At the DFT-r2SCAN level, GeSc2Te4(100) surface (I-4m2) (film 5.8 angstroms in thickness) shows a computed minimum direct energy gap of 1.388 eV. According to DFT-HSE06, CaMgS2 (Pmmn) has a computed VBM–CBM gap of 2.99 eV. According to DFT-r2SCAN, aluminum on the tin site in A15 Mo3Sn (Pm-3n) (1-in-8 replacement) has a substitutional energy of -1.32 eV. At the DFT-HSE06 level, a (010)-oriented film of Pt5Ni (ca. 12 Å thick, outermost platinum exchanged for palladium) shows a computed VBM–CBM gap of 0.00 eV. At the DFT-r2SCAN level, LaFeCN(100) surface (P4/nmm) (film 9.0 angstroms in thickness) shows an electron work function of 2.96 eV. At the r2SCAN+rVV10 level, a neutral missing barium atom in Ba2SrZn2Ga2 (R-3m) (28-atom cell, chemical potentials of the pure elements) shows an energy of formation of 2.10 eV. At the vdW-DF3-opt1 level, Zr2V3Pt(10-10) surface (P6_3/mmc) (film 13.2 angstroms in thickness) shows an electron work function of 3.85 eV. According to DFT (LDA), the (001) surface of AgZn4 (Immm) (6.8 Å film) (remark: doubtful: it includes the strain energy of another functional's geometry) has a surface energy of 1.43 J/m^2. According to r2SCAN+D3(BJ), the (010) surface of YHOSe (P21/m) (5.9 Å film) has a surface energy of 0.89 J/m^2. According to DFT-PBEsol, ScGa2AlO6 (C2/c) has a computed minimum direct energy gap of 3.201 eV. At the DFT-PBEsol level, Y2BiO2 (I4/mmm) shows a DOS within ~0.4 eV of EF of 0.124 states/eV per atom. According to DFT-r2SCAN, phosphorus on the sulfur site (site 6 of 7) in GeSb4S7 (P2_1/m) (1-in-28 replacement) has a maximum atom-resolved spin moment of 0.178 μB. At the DFT-r2SCAN level, neutral antisite chromium on the molybdenum sublattice in MoCr2 (P6_3/mmc) (36-atom simulation cell) (remark: doubtful) shows a mean outward displacement of first-shell atoms from the defect site of -0.020 Å and a max. displacement of host atoms of 0.066 Å. At the DFT-r2SCAN level, a neutral Ge vacancy (site 2 of 2) in SnGe2Si3N8 (Pm) (28-atom cell) (remark: doubtful) shows a maximum atom-resolved spin moment of 0.946 μB. At the OFR2 level, a two-dimensional crystal of TaTe2 (P-6m2) (thickness 1 layer) shows a DOS within ~0.2 eV of EF of 0.918 states/eV per atom. According to DFT-r2SCAN, Rb2AsOF5(100) surface (I4mm) (film 11.8 angstroms in thickness) has a surface energy of 0.18 J/m^2. At the DFT (LDA) level, the (11-20) surface of BaAlSnH (P3m1) (6.9 Å film) (remark: doubtful) shows an electron work function of 4.06 eV. According to SCAN+rVV10, HfTiS4(100) surface (P2_1) (film 17.4 angstroms in thickness) (remark: doubtful: it includes the strain energy of another functional's geometry) has a surface energy of 0.69 J/m^2. At the TASK level, MgCdSn2O6 (R3) shows an average electron effective mass of 0.30 m_0. At the DFT-HSE06 level, Sc2Ag3(110) surface (I4/mmm) (film 9.8 angstroms in thickness) shows a computed VBM–CBM gap of 0.00 eV. According to DFT-r2SCAN, a neutral missing arsenic atom (site 1 of 3) in Ca2Pt3CuAs4 (P-4m2) (30-atom simulation cell) has a DOS within ~0.4 eV of EF of 0.386 states/eV per atom. At the vdW-DF-C09 level, W substituting for Ge in alpha-cristobalite GeO2 (P41212) (1 in 8) (remark: doubtful: it includes the strain energy of another functional's geometry) shows a substitutional energy of 1.33 eV. According to SCAN, a neutral missing copper atom (site 3 of 3) in RuCu3Al6 (P3m1) (30-atom cell, chemical potentials of the pure elements) (remark: doubtful: it includes the strain energy of another functional's geometry) has an energy of formation of 1.66 eV. According to DFT-PBEsol, a neutral hydrogen interstitial in HfZrTi3N5 (R3m) (40-atom simulation cell) has a DOS within ~0.4 eV of EF of 0.365 states/eV per atom.